At the r2SCAN level, SrRh2SbAs (space group I4mm) shows a crystallographic density Dx of 7.53 g cm⁻³, an E_hull (compound itself excluded from the hull) of 29 meV per atom, an E_coh of 4.43 eV/atom and a density of states at the Fermi level of 0.60 per eV per atom.